Calculated properties

hexagonal-diamond Ge (P6<sub>3</sub>/mmc), (0001) surface plane, hydrogen-terminated film, 6.7 Å thick | PBE | E<sub>vac</sub> − E<sub>VBM</sub>: 4.56 eV
In<sub>2</sub>SeS (Cm), freestanding sheet, 2L | PBE+D3(BJ) (remark: doubtful) | E<sub>vac</sub> − E<sub>VBM</sub>: 5.73 eV
AlGaTe2, sheet | LDA | E<sub>vac</sub> − E<sub>VBM</sub>: 5.19 eV
monoclinic KO<sub>3</sub>Cl, (010) surface plane, 8.4 Å thick film | PBE+D3 | E<sub>vac</sub> − E<sub>VBM</sub>: 6.68 eV